First-principles data

a 5-atom Cu cluster on Si(111), with one CH3 on each top Si atom, lowest form found, unreacted with the surface
functional: r2SCAN+rVV10
remark: this method missed its lab check; may include a change of the surface itself
E/atom above the bulk metal: 2.07 eV
energy released per atom on forming the adsorbed cluster from free gas-phase atoms (positive if exothermic): 2.07 eV
ΔE of fission into supported clusters of size 3 and 2: 2.34 eV

Mg_4 on clean Ti-terminated TiN(111), lowest form found, unreacted with the surface
functional: RPBE
remark: the same calculation in r2SCAN+rVV10 missed its lab check; the slab's magnetism may be an artefact
E/atom above the bulk metal: -0.40 eV
energy released per atom on forming the adsorbed cluster from free gas-phase atoms (positive if exothermic): 1.73 eV
ΔE of fission into supported clusters of size 2 and 2: 0.30 eV

cluster of 5 Rh atoms on α-cristobalite SiO2(101) terminated by 2.4 OSi(CH3)3 and 2.4 OH groups per square nanometer, lowest form found, unreacted with the surface
functional: DFT-PBEsol
remark: the same calculation in r2SCAN+rVV10 missed its lab check; may include a change of the surface itself; an atom lies within the surface; rests on an intact structure that is metastable against reacting with the surface
E/atom above the bulk metal: 2.77 eV
energy released per atom on forming the adsorbed cluster from free gas-phase atoms (positive if exothermic): 3.90 eV
ΔE of fission into supported clusters of size 3 and 2: 3.28 eV